First-principles data

DFT-LDA predicts that MgNbGa<sub>2</sub> (P4/mmm, tetragonal) has an average volume per atom of 16 Å^3/atom.
r2SCAN meta-GGA predicts that ZrVRu<sub>2</sub> (P4/mmm, tetragonal) has a ρ<sub>calc</sub> of 9.253 g/cm³, a mean nearest-neighbor separation of 2.717 Å, an average nearest-neighbor distance around V (CN = 8) of 2.717 Å and an average nearest-neighbor distance around Zr (CN = 8) of 2.717 Å.